Within rev-vdW-DF2, BuPO3H2 adsorbed on bare W(110) (molecular adsorption, coverage 0.67 nm⁻²) (remark: at best metastable, as a reacted form is lower in r2SCAN+rVV10) is found to have a shortest O-W bond length between adsorbate and surface of 2.25 Å.